Formula  Space group  Case  Method  Result
GaZnAu2Mg  P3m1  -  HSE03  DOS within ~0.2 eV of EF 0.207 states/eV per atom
Ga3Ca2  Immm  -  DFT-HSE06  DOS within ~0.2 eV of EF 0.467 states/eV per atom
SnNi  P63/mmc  -  BEEF-vdW  DOS within ~0.2 eV of EF 0.565 states/eV per atom; average band velocity magnitude at EF 6.725 10⁵ m/s
Zr2HfSe3Te3  P3m1  at 3 GPa  DFT (LDA)  DOS within ~0.2 eV of EF 0.273 states/eV per atom
ScLaSe2  R3m  on the lattice of YScSe2  WC  DOS within ~0.2 eV of EF 0.390 states/eV per atom; average band velocity magnitude at EF 3.429 10⁵ m/s
Zr2SSeTe2  P3m1  -2% biaxial strain in the (0001) plane  r²SCAN+rVV10  DOS within ~0.2 eV of EF 0.194 states/eV per atom; ΔE vs. the undeformed cell 7.926 meV/atom; average in-plane normal stress (+ tensile, − compressive) -2.312 GPa
Y2InO  R-3m  -  SG4  DOS within ~0.2 eV of EF 0.348 states/eV per atom; average band velocity magnitude at EF 5.005 10⁵ m/s
Ge6SiC  P3m1  -0.75% biaxial strain in the (0001) plane  GFN1-xTB (tight binding)  DOS within ~0.2 eV of EF 0.127 states/eV per atom; ΔE vs. the undeformed cell 1.270 meV/atom; average in-plane normal stress (+ tensile, − compressive) -1.312 GPa